diamond (C), N_C–Be_C center, charge +1, spin 1, about C3v symmetry, nucleus: C with 4 C at 1.53 to 1.55 Å, 2.42 Å from the atom with the most spin, mean of 3 alike by DD-PBE0 on HSE06 geometries -> isotropic ¹³C hyperfine coupling constant 5.40 MHz, dipolar ¹³C hyperfine coupling constant T (A∥ = a_iso + 2T) 2.16 MHz, local spin population from Voronoi analysis 0.030 electrons
4H-SiC, vanadium dopant on a Si site paired with a B dopant on a Si site, 4H polytype, charge -1, spin 1/2, on the hexagonal site of Si and the quasi-cubic site of Si, about C1 symmetry, nucleus: C with 1 B at 1.73 Å, 2 Si at 1.87 to 1.88 Å and 1 V at 1.95 Å, 1.95 Å from the atom with the most spin by DD-PBE0 on HSE06 geometries -> isotropic ¹³C hyperfine coupling constant -17.0 MHz, dipolar ¹³C hyperfine coupling constant T (A∥ = a_iso + 2T) 1.65 MHz, local spin population from Voronoi analysis -0.021 electrons